Compound	Symmetry	Case	Functional	Remark	Result
cleavage by aqueous HF of the Hf–N bond in a HfF3-NHHf(OH)3 cluster modeling the oxidized surface of hafnium nitride	-	with 3 extra explicit water molecules and 1 M etchant, route where the new group first attaches to the metal	LC-ωPBE-D3(BJ)/SMD//B3LYP-D4	this method missed its lab check; the metal has fewer neighbors than in many solids, so may react far more easily than its film; the metal may hold too few waters; ωB97M-V's barriers on metals are below measured ones; forms with a further bridge, which can be much lower, were left out	Gibbs energy of activation at 25 °C taken as the largest increase from the reactants or any preceding minimum 72.9 kJ/mol; log10 of the per-bond transition state theory rate in s⁻¹ at 25 °C in 1 M etchant 0.0
the reaction cyclo[C(CH3)(SiH3)CHCHCHCH]* → cyclo[C(CH3)(SiH2)CHCHCHCH]* + H* on Si-terminated ZrSi2(021) (axes c < a < b)	-	-	optB88-vdW//rev-vdW-DF2	not checked against measurements	ΔE_rxn (species adsorbed separately) -0.91 eV
the reaction Mo(PhMe)2* → Mo(PhMe)* + PhMe* on Mo(110) precovered with 9.1 H per nm²	-	1.75 nm² cell	harmonic transition-state theory on r2SCAN+rVV10//rev-vdW-DF2	the same calculation in rev-vdW-DF2 missed its lab check on clean surfaces' barriers; the path may rise further; only an estimate, as no saddle converged; may be too fast, as any rise to the separated fragments isn't counted	base-10 logarithm of the forward reaction rate constant in s⁻¹ at 200 °C 4.7; base-10 logarithm of the forward reaction rate constant in s⁻¹ at 300 °C 5.9; base-10 logarithm of the forward reaction rate constant in s⁻¹ at 400 °C 6.8
aqueous Hf(OH)F2-OHf(OH)3 + HF + H3O⁺ reaction (Hf–O cleavage, HfO2 cluster model)	-	3 extra explicit H2O, [preassociated etchant] = 1 M, via initial coordination of the entering group to the metal	LC-ωPBE-D3(BJ)/SMD//B3LYP-D4	this method missed its lab check; the metal has fewer neighbors than in many solids, so may react far more easily than its film; the metal may hold too few waters; ωB97M-V's barriers on metals are below measured ones; forms with a further bridge, which can be much lower, were left out	Gibbs energy of activation at 25 °C taken as the largest increase from the reactants or any preceding minimum 61.5 kJ/mol; log10 of the Eyring rate constant per bond (s⁻¹) at 25 °C and 1 M preassociated etchant 2.0
gas-phase dissociative electron attachment e⁻ + Hf(OMe)4(py) → Hf(OMe)3(py)⁻ (rearranged) + OCH3	-	py: pyridine	B2GP-PLYP-D3(BJ)//ωB97X-D3(BJ)	not checked against measurements	thermochemical onset at 0 K 3.62 eV
2H-MoSe2 (P63/mmc) with Mn on 4.17% of the Mo sites (6.7×10²⁰ cm⁻³)	-	bulk layered crystal, periodic array of neutral dopants, at the undoped r2SCAN+rVV10 lattice, site symmetry mm2, no spin-orbit coupling	TASK on r2SCAN+rVV10 geometries	not checked against measurements; another form is close in energy, and other methods may prefer it	energy of the conduction valley at 0.25 along K→H above the CBM, undoped host 0.033 eV; shift on doping of the conduction valley located 0.25 of the way from K to H relative to the conduction band minimum 0.032 eV; valence-band maximum minus the K valence-valley energy, undoped host 0.329 eV
sinoite (Si2N2O)	-	palladium interstitial defect (Pd_i), ground-state configuration along the migration path	PBEsol	a rival form or path lies close; not checked against measurements	V_rel (q = +1, EF = VBM) -1.5 Å^3; Ω_rel for q = +1 with EF at the conduction-band minimum 8.9 Å^3
AsH3 + clean bixbyite In2O3(111) system	-	not dissociated, surface concentration 0.56E14 cm-2	HSE06-D3//r2SCAN+rVV10	not checked against measurements; at best metastable, as a reacted form is lower in r2SCAN+rVV10	adsorption energy (negative if bound) -0.68 eV
HfZrO4	Pc	sulfur replacing oxygen (SO), O position, neighbour shell 2 Hf + 1 Zr averaging 2.11 Å, spin moment 1 μB at q = +3, 0 μB at q = +2, metastable at q = +3	HISS	one charge is never the lowest (negative U); the host also self-traps holes; such barriers missed their lab check, and real ones can be far lower	classical activation energy for hole capture at charge +2, from the CC diagram 0.01 eV; Marcus barrier for valence-band hole capture by the +2 charge state 0.03 eV
wurtzite GaN with 33.3% Lu on the cation sublattice	-	(0001) film, +1% biaxial strain, Ga32Lu16N48 SQS cell, homogeneous polarization switching via the h-BN-like structure	r2SCAN+rVV10	this method missed its lab check; real films switch at far lower fields	forward-switching intrinsic Ec, from the steepest gradient of the energy–polarization path 25.0 MV/cm; intrinsic Ec from the steepest slope of the path (backward) 25.0 MV/cm
pristine Cu(111) after an uptake of 6.1 Br atoms nm⁻²	-	recoil ejection of CuBr from the surface, kick along the outward normal to the group CuBr as a whole with ligands that it shared with its neighbours, which has 9 Cu-Cu and 2 Br-Cu bonds to the surface and whose Cu lies 2.03 Å below the highest atom, 0.66 nm² cell at 0 K	r2SCAN	this method missed its lab check on differences between elements' cohesive energies	energy required to fully detach neutral CuBr without re-optimisation of either fragment 4.74 eV
C	Fd-3m	substitutional molybdenum (MoC), BTE-RTA, T = 300 K, off-centre Mo with q = +2, n_def = 1 × 10^20 cm^-3, phonon–electron scattering omitted	PBEsol (partly with r2SCAN force constants) + T-matrix and Boltzmann transport	the same calculation in r2SCAN missed its lab check on dopants that give free carriers; from a small supercell, whose images affect the defect strongly	frequency below which phonons carry 50% of the heat 5.2 THz; phonon mean free path Λ corresponding to a normalized cumulative thermal conductivity of 50% 470 nm
InAl7N8	Cm	strontium replacing indium (SrIn), ordered alloy	DD-RSH-CAM	-	closest strontium–nitrogen distance, charge state +2 2.25 Å; Sr off-site displacement, q = +2 0.15 Å; closest strontium–nitrogen distance, charge state +1 2.27 Å; Sr off-site displacement, q = +1 0.19 Å; closest strontium–nitrogen distance, charge state 0 2.26 Å; Sr off-site displacement, q = 0 0.16 Å
C interstitial near the SiO2/4H-SiC(11-20) interface	-	1.3 Å into the amorphous SiO2 from interface 2, bonded to 1 C + 1 H + 1 O + 1 Si at charge +2, bonded to 1 O + 2 Si at charge -2	HSE06	one site in one model; the defect moves or rebonds away from this site; this method missed its lab check; includes rebonding	ΔQ between the relaxed geometries of charge states +2 and 0 11.1 amu^½ Å
α-cristobalite SiO2(101) with 4.9 single Si-OH groups per nm²	-	reaction O-Fe(C5H5)* + N2H4 → O-Fe(NHNH2)* + CpH (co-reactant's ligand exchange; following O-H* + FeCp2 → O-Fe(C5H5)* + CpH; the grafted Fe is bonded to one O and one OH of the surface), lateral cell area of 1.63 nm²	r2SCAN+rVV10	-	q_Bader of the reacting Fe atom at the TS 1.26 e; q_Bader of the reacting N atom at the TS -0.84 e; q_Bader of the reacting H atom at the TS 0.29 e
amorphous In-Ga-O with In:Ga = 1:5	-	O atom (bonded to 3 Ga; 2.05 Å from the defect) at an O vacancy with two H 3.9 and 4.1 Å away (charge 0; as two H on metals; the missing O was bonded to 3 Ga; the metals nearest to the vacant site are Ga at 2.1 Å, Ga at 2.1 Å, Ga at 2.8 Å, Ga at 2.9 Å and Ga at 2.9 Å)	r2SCAN	not checked against measurements; a learned potential made the glass; includes a lasting rearrangement of the glass; with the core hole its sign may differ	O 1s binding energy shift without final-state effects, relative to the O average in the defect-free film 0.95 eV; change in the atom's initial-state O 1s binding energy on introducing the defect 0.64 eV
amorphous In-Ga-Zn oxide (In:Ga:Zn = 10:1:1)	-	Zn atom (neighbours O at 2.09, 2.11, 2.13, 2.17 and 2.40 Å; H at 1.78 Å; nearest metal Zn at 2.78 Å; 1.78 Å from the defect) at interstitial H (charge -1; as H on metal; nearest metals Zn at 1.8 Å, In at 1.9 Å, In at 2.9 Å, In at 3.3 Å and In at 3.4 Å)	LAK ΔSCF on r2SCAN geometries	not checked against measurements; a learned potential made the glass; the structure isn't a minimum in HSE06; usually not the lowest form at this charge; without the cell's charged background, about 0.2 eV higher per unit of positive charge	ΔEB(Zn 2p) with respect to the pristine-film Zn average -0.22 eV
amorphous Ga-Zn-O with Ga:Zn = 2:1	-	O atom (bonded to 2 Ga and 1 Zn; 2.49 Å from the defect) at interstitial H (charge -1; as H on metal; nearest metals Ga at 1.6 Å, Zn at 2.1 Å, Zn at 2.8 Å, Ga at 2.9 Å and Zn at 3.5 Å)	r2SCAN	not checked against measurements; a learned potential made the glass; usually not the lowest form at this charge; includes a lasting rearrangement of the glass; without the cell's charged background, about 0.2 eV higher per unit of positive charge; with the core hole its sign may differ	O 1s binding energy shift without final-state effects, relative to the O average in the defect-free film -0.42 eV; change in the atom's initial-state O 1s binding energy on introducing the defect -0.24 eV
an α-In2Se3-type monolayer of Al2SSe2 (S-Al-Se-Al-Se from the bottom)	-	the polar form is the one with its fourfold metal below, in a form with sixfold metals and the middle anion centred (AbCaB), on the polar form's lattice	r2SCAN+rVV10	not checked against measurements	relative energy with respect to the polar structure 224.30 meV per 5-atom cell
4H-SiC	-	pair made of gallium replacing silicon and beryllium replacing silicon (GaSi–BeSi), ground-state structure at each charge state q	HSE06	the spin is unsure; the pair may not be bound; not checked against measurements	thermodynamic transition level ε(-1/-2) relative to the valence band maximum at a hydrostatic volumetric strain of -1.5% 1.014 eV; thermodynamic transition level ε(-1/-2) relative to the valence band maximum at a hydrostatic volumetric strain of +1.5% 0.995 eV; defect level E(-1/-2) − Ev, (001) biaxial strain of +2% 0.843 eV; Fermi level above EV at which the stable charge state changes between -1 and -2, for the lowest-energy defect orientation at -1% strain under uniaxial stress along [100] 1.006 eV; Fermi level above EV at which the stable charge state changes between -1 and -2, for the lowest-energy defect orientation at +1% strain under uniaxial stress along [100] 0.975 eV
α-Al2O3 (0001) surface after substituting 2 F for O at 2.9 per square nanometre, starting from the bare surface	-	recoil ejection of F from the surface, F sitting 0.32 Å below the top atom, 2-fold coordinated to substrate Al, kicked straight out along the normal, lateral cell area 1.37 nm², 0 K	RPBE on r2SCAN geometries	not checked against measurements	energy to remove a neutral F atom to infinity without relaxation 7.20 eV
β-Si3N4	-	pair made of phosphorus replacing silicon and hafnium replacing silicon (PSi–HfSi), in the q = -3 charge state	r2SCAN	-	net Bader charge of one nitrogen atom located 1.8 Å from the centre of the defect -2.03 e; net Bader charge of one nitrogen atom located 2.0 Å from the centre of the defect -2.21 e; average partial charge from Bader analysis of 2 nitrogen atoms 2.4 Å away from the defect center -2.18 e; net Bader charge of one silicon atom located 2.7 Å from the centre of the defect 3.07 e; net Bader charge of one nitrogen atom located 2.7 Å from the centre of the defect -2.17 e; net Bader charge of one silicon atom located 2.8 Å from the centre of the defect 3.06 e
reaction IrCp(CO)2* → IrCp(CO)* + CO* on Ir(111) precovered with 7.4 O per nm²	-	lateral cell area: 1.61 nm²	RPBE//rev-vdW-DF2	it binds differently on the clean surface	difference in gas-referenced transition-state energy between the covered and clean surfaces (covered − clean) 1.20 eV
MoF6* → MoF5* + F* on Cl-precovered, Si-terminated tetragonal MoSi2(112) (6.5 Cl/nm²)	-	lateral cell area: 1.24 nm²	rev-vdW-DF2	this method missed its lab check on clean surfaces' barriers; the surface itself rearranges; the layer rearranges into a higher form than its reference, and a lower one may exist; may include a further rebuilding of the surface; any barrier to entering the layer is left out	energy of the activated complex relative to the reactant in the gas phase -0.77 eV
O vacancy near the interface of SiO2 on the polar faces of Al0.25Ga0.75N	-	1.4 Å into amorphous SiO2 from interface 1 (metal-polar Al0.25Ga0.75N(0001)/SiO2), site bonded to 1 Ga and 2 Si	r2SCAN	one site in one model; a metastable level in HSE06; includes a wider rearrangement of the stack; the same calculation in HSE06 missed its lab check	defect transition level (-1/-2) above EV of Al0.25Ga0.75N 2.36 eV
α-PbO2-type TiO2 co-doped with 1 Y on Ti sites and 1 Cl on O sites in 16 formula units	-	relaxed to zero stress, lowest-energy configuration sampled, SG P1	r2SCAN+rVV10	not checked against measurements; the α-PbO2-type cell is partly reconstructed; the α-PbO2-type cell's phonons weren't tested	mean titanium–ligand distance 1.929 Å; effective number of neighbours coordinating titanium 5.1; mean yttrium–ligand distance 2.250 Å; effective number of neighbours coordinating yttrium 6
gaseous GeMeBr2	-	name: dibromo(methyl)germanium	binary-encounter-Bethe (BEB) theory on G0W0 levels//ωB97X-D3(BJ)	not checked against measurements	total ionization cross section at an incident electron energy of 10 eV 0.158 Å²; total ionization cross section at an incident electron energy of 12 eV 1.03 Å²; total ionization cross section at an incident electron energy of 15 eV 3.52 Å²; total ionization cross section at an incident electron energy of 20 eV 7.46 Å²; total ionization cross section at an incident electron energy of 30 eV 12.3 Å²; total ionization cross section at an incident electron energy of 50 eV 15.3 Å²
amorphous phase of TiSi2O6	-	one Ne atom, at one cell's bottleneck, in a ring of 1 Ti, 7 Si and 8 O atoms, centred 1.75 Å from the nearest atom of the undisturbed glass, closest contact Ne to O 2.46 Å	transition-state theory on r2SCAN+rVV10	not checked against measurements; a learned potential made the glass; uncertain by an order of magnitude or more; a real film may be far more permeable	decadic logarithm of the gas permeability coefficient in mol·m⁻¹·s⁻¹·Pa⁻¹ for that cell at infinite dilution and 25 °C -19.0; decadic logarithm of the gas permeability coefficient in mol·m⁻¹·s⁻¹·Pa⁻¹ for that cell at infinite dilution and 200 °C -17.1; decadic logarithm of the gas permeability coefficient in mol·m⁻¹·s⁻¹·Pa⁻¹ for that cell at infinite dilution and 400 °C -16.1; decadic logarithm of the gas permeability coefficient in mol·m⁻¹·s⁻¹·Pa⁻¹ for that cell at infinite dilution and 900 °C -15.1
bare, unpassivated (101) surface of the anatase polymorph of TiO2	-	C atom (bonded to 3 H and C; one of 3 alike) of intact adsorbed GaEt3, areal coverage of 0.86 per square nanometer	r2SCAN on r2SCAN+rVV10 geometries	-	Bader atomic charge q(C) in the electronic ground state -0.01 e; final-state Bader charge of C, including the core-hole charge -1.11 e; extra electrons in the adsorbate's Bader volumes with the core hole relative to the ground state (overestimate of charge transfer) 0.11; spread of initial-state C 1s binding-energy shifts over like sites (maximum minus minimum) 0.38 eV
zincblende GaAs	-	pair made of selenium replacing arsenic and oxygen replacing arsenic (SeAs–OAs), charge +1, spin 1/2, about Cs symmetry, nucleus: As with 4 Ga at 2.45 to 2.46 Å, 6.22 Å from the atom with the most spin, mean of 2 alike	HSE06	this charge is never the stable one; the isotropic part lacks core polarization; in a test radical the isotropic part was over 25% off the all-electron value	principal HFCC A(⁷⁵As), smallest in magnitude 35.8 MHz; ⁷⁵As principal hyperfine coupling constant of intermediate magnitude 37.0 MHz; ⁷⁵As A-tensor principal value A3 (ordered by increasing magnitude) 55.1 MHz
wurtzite GaN	P63mc	pair made of magnesium replacing gallium and lithium replacing gallium (MgGa–LiGa), overall spin moment 2 μB when the defect charge is -1, 1 μB when it is -2	r2SCAN	the pair isn't bound at some charges; such values missed their lab check	emission FWHM at 0 K for electron capture in charge state -1 0.32 eV; luminescence band width at 0 K for capture of a hole by the defect with charge -2 0.28 eV
B-Nb2O5	C2/c	Re on Nb's site	r2SCAN with HSE06 band edges	spin-orbit coupling matters here, and is left out; less sure for a partly filled d or f shell; the host's gap is unsure	charge-state transition level (2+/+) referenced to the VBM 2.65 eV; charge-state transition level (2+/+) under the CBM 1.41 eV